PBEsol predicts that BaSrPt2In4 (#2) has an avg. distance from Sr to its 13 NNs of 3.460 Å.